Simulation summary

DD-r2SCAN gives the gallium-phosphorus pair (Ga_Si–P_Si) in alpha-quartz silicon(IV) oxide in P3221 (lowest formation energy configuration for each q) (remark: not checked against measurements) a defect relaxation volume for q = 0 of 1.2 Å³, a rate of change of formation energy with (001) in-plane biaxial tensile strain at charge 0 of -8 meV/%, a lowest slope of formation energy vs. tensile strain among defect orientations, uniaxial stress along [100], charge 0 of -28 meV/% and a strain sensitivity of the defect formation energy under [100] uniaxial tensile stress, signed maximum over orientations (q = 0) of 27 meV/%.
r²SCAN predicts that Ba on Hf's site next to Sn on Hf's site in monoclinic HfO2 in P21/c (in its lowest form at each charge) (remark: not checked against measurements) has a relaxation volume at charge -2, Fermi level at the top of the valence band of 22.4 Å³, a relaxation volume at charge -2, Fermi level at the bottom of the conduction band of 20.7 Å³, a change in formation energy per unit tensile biaxial strain in the (001) plane for charge state -2 with the Fermi level at the valence band maximum of -392 meV/% and a strain coefficient of the formation energy for uniaxial stress along [100], tension positive, charge state q = -2, EF = VBM of -208 meV/%.
DD-r2SCAN gives the calcium-nitrogen pair (Ca_Al–N_O) in corundum (aluminum(III) oxide) (lowest formation energy configuration for each q) (remark: not checked against measurements) a relaxation volume at charge -1, Fermi level at the top of the valence band of 14.9 Å³ and a relaxation volume at charge -1, Fermi level at the bottom of the conduction band of 6.9 Å³.
r²SCAN gives the phosphorus-titanium pair (P_Si–Ti_Si) in 4H-carborundum in P63mc (lowest formation energy configuration for each q) (remark: not checked against measurements) a relaxation volume at charge +1, Fermi level at the top of the valence band of 2.7 Å³, a relaxation volume at charge +1, Fermi level at the bottom of the conduction band of 3.1 Å³, a change in formation energy per unit tensile biaxial strain in the (001) plane for charge state +1 with the Fermi level at the valence band maximum of -150 meV/%, a strain sensitivity of the defect formation energy under [100] uniaxial tensile stress, signed minimum over orientations (q = +1, Fermi level at VBM) of -79 meV/% and a max. dE_f/dε over orientations (uniaxial stress ∥ [100], tensile ε > 0, q = +1, EF = E_VBM) of -47 meV/%.
HSE06 predicts that Be on Ga's site next to Ca on Ga's site in wurtzite GaN in P63mc (in its lowest form at each charge) (remark: the pair may not be bound; not checked against measurements) has a relaxation volume at charge -2, Fermi level at the top of the valence band of 4.7 Å³, a relaxation volume at charge -2, Fermi level at the bottom of the conduction band of -7.5 Å³, a change in formation energy per unit tensile biaxial strain in the (001) plane for charge state -2 with the Fermi level at the valence band maximum of -93 meV/%, a strain sensitivity of the defect formation energy under [100] uniaxial tensile stress, signed minimum over orientations (q = -2, Fermi level at VBM) of -37 meV/% and a max. dE_f/dε over orientations (uniaxial stress ∥ [100], tensile ε > 0, q = -2, EF = E_VBM) of -20 meV/%.